PET-OMAD-S (machine-learned potential) gives Hf3MoC4 in I4/mmm a shear modulus (Hill average) of 155.9 GPa, a Young's modulus (Hill average) of 386.6 GPa, an elastic constant C11 of 544.5 GPa, an elastic constant C12 of 105.6 GPa, an elastic constant C13 of 96.06 GPa and an elastic constant C33 of 543.3 GPa.
PET-OMAD-S (machine-learned potential) gives Pb₄MgS₄Se in R3m a shear modulus (Hill average) of 27.68 GPa, a Young's modulus (Hill average) of 71.20 GPa, an elastic constant C11 of 85.12 GPa, an elastic constant C12 of 33.79 GPa, an elastic constant C13 of 44.10 GPa and an elastic constant C33 of 86.28 GPa.